Computed values

| Crystal | Space group | Theory | Result | observed |
|---|---|---|---|---|
| CsC2N3 | C2 | r2SCAN+rVV10 | calculated density 3.53 g/cc; cohesion energy 5.36 eV/atom | - |
| PtRe3Ta4 | Im-3m | PBE | formation enthalpy -0.35 eV/atom | - |
| Ce2CoNi3 | R-3m | PBE | bulk modulus B_0 125 GPa | - |
| CuTl2F4 | P21/c | r2SCAN+rVV10 | calculated energy gap 1.35 eV | - |
| RbSbTeO6 | Imma | PBE | calculated density 5.21 g/cc; E_hull (compound itself excluded from the hull) -51 meV/atom; cohesion energy 4.05 eV/atom | - |
| TaKS3 | Cmc21 | r2SCAN+rVV10 | calculated density 4.20 g/cc; E_hull (compound itself excluded from the hull) 1 meV/atom; cohesion energy 4.99 eV/atom | - |
| ZnRa2As2 | Ibam | r2SCAN+rVV10 | formation enthalpy -1.05 eV/atom | - |
| cubic HfK2Cl6 | - | r2SCAN+rVV10 | formation enthalpy -2.31 eV/atom | formation enthalpy = -1957 kJ/mol (298 K) |
| α-CaAlF5 | C2/c | HSE06 | calculated direct gap E_g^dir 9.63 eV | - |
| C2NS2Br3 | Cm | r2SCAN+D4 | calculated density 2.79 g/cc; E_hull (compound itself excluded from the hull) 258 meV/atom | - |
| SnNaSb | R-3m | r2SCAN | formation enthalpy -0.33 eV/atom | - |
| TlCsTe2 | I-4m2 | r2SCAN | mean atomic volume 42.1 A^3/atom | - |